We ran SevenNet-l3i5+D3(BJ) (machine-learned potential) on Sc4Se3SCl4 [Fmm2, no. 42] ((001) in-plane biaxial strain of +2%) and found that its lowest optical-branch frequency at the BZ center (negative for an imaginary mode) is 72.17 cm⁻¹. We ran optB86b-vdW on Mo3Ni2 [C2/m, no. 12] (remark: doubtful: it includes the strain energy of another functional's geometry) and found that its enthalpy of formation is -0.02 eV per atom. We ran HSE06 hybrid DFT on BaLa2Cu [P4mm, no. 99] (remark: without LO-TO splitting) and found that its maximum zone-center phonon frequency (no LO-TO splitting) is 108 cm⁻¹. We ran HSE06 hybrid DFT on Nb8Au [I4/mmm] and found that its N(E) within ~0.2 eV of EF is 0.693 states/eV per atom. When SbTeSe4 [P2/m, no. 10] is calculated with DFT-LDA (remark: doubtful: the cell and its end members may not have kept one structure), the energy relative to the composition-weighted average of SbTe5 and SbSe5 in their P2/m forms is -31.60 meV per atom. We ran r2SCAN meta-GGA on CdZn2SeTe2 [P3m1] (remark: doubtful) and found that its c-axis component of the lattice thermal conductivity tensor at 300 K is 3.626 W/m-K. When KLiS [P63/mmc, no. 194] is calculated with HSE06 hybrid DFT, the volume per atom is 22.8 Å³ per atom. When Li2Al2Se3Te [C2] is calculated with DD-r2SCANH, the calculated electronic band gap is 4.22 eV. When Sr5AsP7 [Cm, no. 8] is calculated with GGA-PBEsol, the calculated smallest direct gap is 1.026 eV. When YAsO3 [R3m] is calculated with GGA-PBEsol, the ε(0) is 7.4. We ran HSE06 hybrid DFT on LiCuZnSnS2Se2 [P1, no. 1] and found that its volume per atom is 22.2 Å³ per atom. When C11b Ti2Pd ((100)-plane biaxial strain: -4.5%, cell clamped out of plane) is calculated with HSE06 hybrid DFT, the N(E) within ~0.2 eV of EF is 0.437 states/eV per atom, the average band velocity magnitude at EF is 5.907 10⁵ m/s, the strain-induced change in total energy is 80.04 meV per atom and the average in-plane stress (σxx + σyy)/2 (tensile > 0) is -19.71 GPa.